Relaxed structures from a DFT study of Sn on In's site next to Zn on In's site in In2O3 (Ia-3); on the In site with 6 O at a mean 2.19 Å and the In site with 6 O at a mean 2.19 Å

They can include metastable forms, forms that only their symmetry keeps from distorting, and reference structures, such as a clean host or a free molecule. Many lattices were held, and may come from another functional. Learned potentials proposed many of the starting structures, and made any amorphous part.

A supercell with the defect (62 In, 96 O, 1 Sn and 1 Zn atoms, charge +1, net moment 1 μB), relaxed in HSE06:
160
Lattice="0 -10.157 -10.157 0 -10.157 10.157 -10.157 0 10.157" pbc="T T T"
In -2.189 -10.152 -7.632
O -0.948 -11.565 -6.438
O -1.432 -8.814 -6.05
In -2.474 -12.371 -5.137
In -0.033 -10.145 -5.059
O -1.416 -13.901 -4.113
O -3.641 -8.909 -4.029
O -4.236 -11.784 -3.85
O -1.453 -11.125 -3.653
O -0.974 -6.5 -3.705
In -0.037 -12.68 -2.883
In -2.196 -15.239 -2.535
Zn -2.751 -10.084 -2.491
In -2.203 -5.083 -2.55
In 0.001 -7.623 -2.186
In -5.099 -12.725 -2.099
O -3.739 -14.276 -1.401
O -6.427 -11.126 -1.418
O -0.982 -13.811 -1.344
O -1.388 -9.151 -1.35
O -4.049 -8.622 -1.254
O -0.97 -3.698 -1.348
O -3.637 -11.456 -1.096
O -1.422 -16.577 -0.968
O -1.473 -6.474 -0.917
In -5.075 -15.248 0.019
In -0.001 -15.232 0.001
In -2.542 -13.008 -0.022
In -7.623 -12.341 0.012
In -5.055 -10.153 -0.047
In -0.001 -10.162 -0.001
Sn -2.538 -7.985 -0.006
In -2.538 -2.893 -0.006
O -3.601 -6.486 0.935
O -3.65 -16.579 0.981
O -1.434 -11.474 0.971
O -6.469 -8.813 0.958
O -1.417 -1.353 0.964
O -0.967 -18.892 1.343
O -4.101 -13.799 1.335
O -6.025 -11.562 1.329
O -1.031 -8.657 1.301
O -4.105 -3.696 1.339
O -1.344 -14.25 1.417
O -8.806 -11.12 1.418
O -3.676 -9.172 1.368
O -6.397 -6.047 1.419
O -1.341 -4.113 1.419
In -0.001 -12.703 2.197
In -5.086 -7.621 2.192
In -2.871 -15.233 2.548
In -7.27 -10.152 2.537
In -2.87 -5.083 2.54
In -2.194 -10.168 2.556
In -5.082 -12.697 2.881
In -10.154 -7.615 2.886
In 0.001 -7.603 2.893
In -5.073 -2.539 2.876
O -4.098 -16.674 3.746
O -1.342 -16.214 3.675
O -6.42 -14.263 3.657
O -9.189 -13.815 3.737
O -0.973 -11.581 3.734
O -3.743 -11.12 3.652
O -8.816 -9.184 3.667
O -6.043 -8.735 3.729
O -4.102 -6.494 3.71
O -1.341 -6.047 3.666
O -6.415 -4.101 3.663
O -3.72 -0.966 3.664
O -3.658 -13.895 4.109
O -6.508 -11.5 4.107
O -1.42 -8.815 4.087
O -8.73 -6.418 4.112
O -3.646 -3.73 4.093
In -5.067 -20.255 5.041
In -2.548 -17.47 5.104
In -10.145 -15.239 5.092
In -5.081 -15.249 5.074
In -7.626 -13.037 5.083
In -2.542 -12.355 5.081
In -5.084 -10.158 5.081
In 0.001 -10.16 5.077
In -7.622 -7.961 5.078
In -2.538 -7.273 5.078
In -10.154 -5.081 5.08
In -5.068 -5.069 5.075
In -7.61 -2.87 5.073
O -1.415 -13.895 6.049
O -3.66 -8.809 6.043
O -6.498 -6.404 6.049
O -6.49 -16.589 6.054
O -8.775 -11.496 6.051
O -6.047 -13.818 6.416
O -4.11 -11.575 6.42
O -9.202 -8.738 6.432
O -0.973 -6.506 6.424
O -6.012 -3.61 6.421
O -6.412 -19.352 6.504
O -3.73 -16.24 6.498
O -8.816 -14.254 6.508
O -1.344 -11.131 6.498
O -6.434 -9.178 6.495
O -3.736 -6.042 6.492
O -8.794 -4.108 6.499
In -5.057 -17.801 7.288
In 0.001 -12.703 7.273
In -5.079 -7.614 7.272
In -7.275 -15.239 7.611
In -7.969 -10.161 7.614
In -2.884 -10.157 7.616
In -7.28 -5.085 7.622
In -10.156 -17.775 7.965
In -5.084 -12.698 7.957
O -8.814 -16.207 8.737
O -3.733 -14.277 8.729
O -6.431 -11.127 8.732
O -1.344 -9.187 8.735
O -8.836 -6.053 8.743
O -6.051 -16.661 8.808
O -9.203 -11.572 8.811
O -4.11 -8.736 8.809
O -6.059 -6.499 8.814
O -9.19 -1.429 8.812
O -8.731 -18.976 9.185
O -6.499 -13.892 9.181
O -3.662 -11.511 9.184
O -8.75 -8.816 9.193
O -6.521 -3.751 9.204
In -5.08 -15.243 10.138
In -5.082 -10.16 10.149
In -7.615 -17.432 10.153
In -7.621 -12.355 10.15
In 0 -10.156 10.152
In -2.539 -7.962 10.154
In -7.62 -7.278 10.163
In -10.152 -5.081 10.173
O -8.732 -13.89 11.128
O -6.5 -8.818 11.125
O -8.732 -3.734 11.133
O -9.172 -16.654 11.504
O -6.051 -11.585 11.498
O -9.186 -6.502 11.506
O -8.826 -11.121 11.576
O -3.737 -9.19 11.572
O -6.423 -6.054 11.581
In -5.072 -7.616 12.348
In -10.144 -2.539 12.346
In -7.954 -15.233 12.696
In -7.277 -10.155 12.69
In -7.958 -5.076 12.704
O -8.822 -9.182 13.803
O -9.179 -13.812 13.895
O -6.06 -8.717 13.884
O -6.48 -11.484 14.266
O -8.733 -6.419 14.271
In -7.621 -7.958 15.244
O -8.737 -11.502 16.202
O -9.186 -8.738 16.575
In -7.967 -10.161 17.768
